Calculations on Au2SnAs (R-3m) with r²SCAN yield a plasma frequency of 7.53 eV, an RMS Fermi velocity of 10.2 ×10⁵ m/s, a λ × ρ0 of 9.53 ×10⁻¹⁶ Ω m², a minimum plasma frequency of 6.45 eV, an ωp,max of 8.01 eV and a ρ0λ along the best axis of 8.68 ×10⁻¹⁶ Ω m².
Calculations on YPt5Ge2 (Immm) with r²SCAN yield a plasma frequency of 3.57 eV, an RMS Fermi velocity of 4.09 ×10⁵ m/s, a λ × ρ0 of 18.1 ×10⁻¹⁶ Ω m², a minimum plasma frequency of 3.22 eV, an ωp,max of 3.76 eV and a ρ0λ along the best axis of 13.8 ×10⁻¹⁶ Ω m².
With r²SCAN, we obtain for LaAgSi (P6_3/mmc) a plasma frequency of 1.90 eV, an RMS Fermi velocity of 4.73 ×10⁵ m/s, a λ × ρ0 of 71.4 ×10⁻¹⁶ Ω m², a minimum plasma frequency of 0.97 eV, an ωp,max of 2.22 eV and a ρ0λ along the best axis of 54.5 ×10⁻¹⁶ Ω m².
With r²SCAN, we obtain for BaMg5Ga3 (Cmcm) a plasma frequency of 3.28 eV, an RMS Fermi velocity of 5.08 ×10⁵ m/s, a λ × ρ0 of 25.0 ×10⁻¹⁶ Ω m², a minimum plasma frequency of 2.64 eV, an ωp,max of 4.29 eV and a ρ0λ along the best axis of 15.8 ×10⁻¹⁶ Ω m².
Calculations on YZn3Mn4O12 (Im-3) with r2SCAN+U yield a plasma frequency of 2.26 eV, an RMS Fermi velocity of 4.27 ×10⁵ m/s, a λ × ρ0 of 42.1 ×10⁻¹⁶ Ω m² and a transport spin polarisation of 100 %.
Calculations on CuSc7S5 (Cmcm) with r²SCAN yield a plasma frequency of 2.76 eV, an RMS Fermi velocity of 3.09 ×10⁵ m/s, a λ × ρ0 of 21.5 ×10⁻¹⁶ Ω m², a minimum plasma frequency of 2.23 eV, an ωp,max of 3.27 eV and a ρ0λ along the best axis of 15.8 ×10⁻¹⁶ Ω m².
With r²SCAN, we obtain for Sc2Zr4Al3N3 (C2/c) a plasma frequency of 3.12 eV, an RMS Fermi velocity of 4.58 ×10⁵ m/s, a λ × ρ0 of 24.4 ×10⁻¹⁶ Ω m², a minimum plasma frequency of 2.07 eV, an ωp,max of 3.54 eV and a ρ0λ along the best axis of 19.5 ×10⁻¹⁶ Ω m².
With r²SCAN, we obtain for La5NiGa2 (Pbam) a plasma frequency of 1.87 eV, an RMS Fermi velocity of 1.98 ×10⁵ m/s, a λ × ρ0 of 30.2 ×10⁻¹⁶ Ω m², a minimum plasma frequency of 1.55 eV, an ωp,max of 2.09 eV and a ρ0λ along the best axis of 24.7 ×10⁻¹⁶ Ω m².
With r2SCAN+rVV10, we obtain for Ta2PtS6 (C2/m) a plasma frequency of 1.78 eV, an RMS Fermi velocity of 4.32 ×10⁵ m/s, a λ × ρ0 of 72.3 ×10⁻¹⁶ Ω m², a minimum plasma frequency of 0.20 eV, an ωp,max of 2.94 eV and a ρ0λ along the best axis of 27.3 ×10⁻¹⁶ Ω m².
With r2SCAN+rVV10, we obtain for BiPd2Te2 (P6_3/mmc) a plasma frequency of 4.64 eV, an RMS Fermi velocity of 6.57 ×10⁵ m/s, a λ × ρ0 of 15.5 ×10⁻¹⁶ Ω m², a minimum plasma frequency of 4.40 eV, an ωp,max of 4.76 eV and a ρ0λ along the best axis of 14.9 ×10⁻¹⁶ Ω m².
Calculations on La2YMgTe5 (Cmc2_1) with r2SCAN+rVV10 yield a plasma frequency of 1.94 eV, an RMS Fermi velocity of 4.04 ×10⁵ m/s, a λ × ρ0 of 56.3 ×10⁻¹⁶ Ω m², a minimum plasma frequency of 0.62 eV, an ωp,max of 2.48 eV and a ρ0λ along the best axis of 34.5 ×10⁻¹⁶ Ω m².
With r²SCAN, we obtain for Sc2RuRh (P4/mmm) a plasma frequency of 5.88 eV, an RMS Fermi velocity of 6.59 ×10⁵ m/s, a λ × ρ0 of 10.1 ×10⁻¹⁶ Ω m², a minimum plasma frequency of 5.81 eV, an ωp,max of 6.03 eV and a ρ0λ along the best axis of 10.0 ×10⁻¹⁶ Ω m².
With r²SCAN, we obtain for Ce4O4Se3 (Amm2) a plasma frequency of 1.13 eV, an RMS Fermi velocity of 1.74 ×10⁵ m/s, a λ × ρ0 of 132 ×10⁻¹⁶ Ω m², a minimum plasma frequency of 0.15 eV, an ωp,max of 1.93 eV and a ρ0λ along the best axis of 49.6 ×10⁻¹⁶ Ω m².
Calculations on CaY2Mg6 (P6/mmm) with r²SCAN yield a plasma frequency of 4.00 eV, an RMS Fermi velocity of 4.51 ×10⁵ m/s, a λ × ρ0 of 15.5 ×10⁻¹⁶ Ω m², a minimum plasma frequency of 3.56 eV, an ωp,max of 4.76 eV and a ρ0λ along the best axis of 10.6 ×10⁻¹⁶ Ω m².
With r²SCAN, we obtain for CoPtSn4 (P4/mmm) a plasma frequency of 4.76 eV, an RMS Fermi velocity of 8.08 ×10⁵ m/s, a λ × ρ0 of 18.7 ×10⁻¹⁶ Ω m², a minimum plasma frequency of 4.16 eV, an ωp,max of 5.04 eV and a ρ0λ along the best axis of 17.0 ×10⁻¹⁶ Ω m².
With r²SCAN, we obtain for Y4Zn5Si6 (Cmc2_1) a plasma frequency of 1.29 eV, an RMS Fermi velocity of 3.75 ×10⁵ m/s, a λ × ρ0 of 122 ×10⁻¹⁶ Ω m², a minimum plasma frequency of 0.90 eV, an ωp,max of 1.53 eV and a ρ0λ along the best axis of 90.3 ×10⁻¹⁶ Ω m².